Simulation summary

Task: estimate the HSE06+D3 result for a two-dimensional (2D) nanosheet of HfW2O8 (P-3m1, no. 164) (3 layers).
Answer: energy of cleavage 0.44 J/m2

Q: What does rVV10 give for a sheet of SnTiNb2S8 (Cm) (2 layers)?
A: The energy of cleavage is 0.46 J/m2.

Q: What does r²SCAN+D3(BJ) give for a two-dimensional (2D) nanosheet of Mo2S3Se (Pmc21, no. 26) (1 layer)?
A: The energy of cleavage is 0.45 J/m2.

Task: estimate the rVV10 result for a two-dimensional (2D) nanosheet of InGaSe2 (Pmma, no. 51) (2 layers).
Answer: energy of cleavage 0.31 J/m2

Task: estimate the r²SCAN+D3(BJ) result for a two-dimensional (2D) nanosheet of NbWS2Se2 (C2/m, no. 12) (2 layers).
Answer: energy of cleavage 0.49 J/m2

Q: What does LDA give for a sheet of TlBr (Cmcm) (2 layers)?
A: The energy of cleavage is 0.39 J/m2.

Task: estimate the HSE06+D3 result for a sheet of AsSe2 (C2) (1 layer).
Answer: energy of cleavage 0.20 J/m2

Task: estimate the rev-vdW-DF2 result for a two-dimensional (2D) nanosheet of HgIrCl6 (C2, no. 5) (2 layers).
Answer: energy of cleavage 0.22 J/m2

Q: What does r²SCAN+D3(BJ) give for a two-dimensional (2D) nanosheet of BiSb3Te6 (Pm, no. 6) (2 layers) (remark: doubtful)?
A: The energy of cleavage is 0.28 J/m2.

Task: estimate the r²SCAN+D4+SOC result for a two-dimensional (2D) nanosheet of CuBi (Pmma, no. 51) (2 layers).
Answer: energy of cleavage 0.39 J/m2

Task: estimate the r²SCAN+D3(BJ) result for a two-dimensional (2D) nanosheet of Mo4S5Se2Te (Pm, no. 6) (2 layers).
Answer: energy of cleavage 0.47 J/m2

Task: estimate the r²SCAN+rVV10 result for a sheet of NiSeS (R-3m) (1 layer).
Answer: energy of cleavage 0.48 J/m2